PBE run on LuRe6Sn6 (#191) finished: calculated E_gap = 0.00 eV
rSCAN run on TiIrRu2Si4 (#6) finished: calculated E_gap = 0.00 eV
HSE06@PBE run on Mg2SSe (R-3m), -2.4% biaxial strain in the (11-20) plane finished: calculated E_gap = 2.80 eV
LDA run on TiSnSe4 (P3m1), +1.5% uniaxial strain along [0001] finished: calculated E_gap = 0.00 eV